Computed values

## ZnO (P63mc) with Mn on 2.78% of the Zn sites (1.2×10²¹ cm⁻³), periodic array of neutral dopants, at the undoped r2SCAN lattice, no spin-orbit coupling
DFT (r2SCAN) results
remark: not checked against measurements
computed mean energy of the second-lowest majority-spin Mn d level in the gap (above the valence band edge): 0.87 eV
computed bottom of the second-lowest majority-spin Mn d level in the gap (above the valence band edge): 0.78 eV
computed top of the second-lowest majority-spin Mn d level in the gap (above the valence band edge): 0.96 eV
filling of the second-lowest majority-spin Mn d level in the gap: 100 %
share on Mn of the second-lowest majority-spin Mn d level in the gap: 67 %